First-principles data

CaZrCu2 in No. 123, Ca_Zr^{0} center, relative to the pure elements, supercell of 32 atoms / DFT-PBEsol / E_f 0.32 eV
strontium lutetium oxide (SrLu2O4) in No. 63, Lu_Sr^{0} center, relative to the pure elements, supercell of 28 atoms / DFT-PBEsol / E_f 0.54 eV
Cu3AsTe4 in I-42m, neutral As-on-Te antisite, 32-atom cell, from the pure elements / SevenNet-l3i5 (machine-learned potential) / E_f 0.68 eV
Nb2Rh3Zn in No. 123, Va_Nb^{0} center, relative to the pure elements, supercell of 24 atoms / DFT-PBEsol / E_f 2.30 eV
BiAsSe3, Va_Se^{0} center (next to 3 Bi) in a sheet, relative to the pure elements, supercell of 45 atoms / DFT-PBEsol (remark: doubtful) / E_f 0.99 eV
In2Ga4N5As in No. 143, Va_In^{0} center (4-fold site), relative to the pure elements, supercell of 36 atoms / vdW-DF (remark: doubtful: it includes the strain energy of another functional's geometry) / E_f 5.23 eV
Ag5In2Sn in No. 47, Ag_Sn^{0} center, relative to the pure elements, supercell of 32 atoms / DFT (LDA) (remark: doubtful: it includes the strain energy of another functional's geometry) / E_f -0.06 eV
In3Ga3Al2Sb8 in No. 8, F_i^{0} center, relative to the pure elements, supercell of 48 atoms / DFT-PBEsol / E_f -2.43 eV
disodium calcium diphosphate (Na2CaP2O7) in No. 2, Va_Na^{0} center (4-fold site), relative to the pure elements, supercell of 48 atoms / DFT-r2SCAN (remark: doubtful: it includes the strain energy of another functional's geometry) / E_f 5.06 eV
Zr2VPt in No. 123, Va_V^{0} center, relative to the pure elements, supercell of 32 atoms / r2SCAN+rVV10 (remark: doubtful: the cells may be in different spin or electronic states, so their differences needn't come from the stated change) / E_f -0.42 eV
In6N5As in P3m1, neutral In vacancy (site 3 of 6), 36-atom cell, from the pure elements / MS0 (remark: doubtful: it includes the strain energy of another functional's geometry) / E_f 4.73 eV
SrNiGa3 in No. 107, Va_Ga^{0} center (5-fold site), relative to the pure elements, supercell of 25 atoms / DFT-PBEsol / E_f 1.48 eV
InSb3S2Te4 in No. 1, Va_Te^{0} center (next to 1 S, 3 Sb and 2 Te), relative to the pure elements, supercell of 30 atoms / PET-MAD-S 1.6+D3(BJ) (machine-learned potential) / E_f 1.02 eV
Ti2NiAl in No. 139, Al_Ni^{0} center, relative to the pure elements, supercell of 32 atoms / optPBE-vdW (remark: doubtful: it includes the strain energy of another functional's geometry) / E_f 0.88 eV
NbFe2In in No. 225, In_Fe^{0} center, relative to the pure elements, supercell of 32 atoms / DFT (LDA) (remark: doubtful: it includes the strain energy of another functional's geometry) / E_f 2.23 eV
YZrPSe in No. 160, Va_P^{0} center, relative to the pure elements, supercell of 28 atoms / PET-OMat-S (machine-learned potential) / E_f 3.96 eV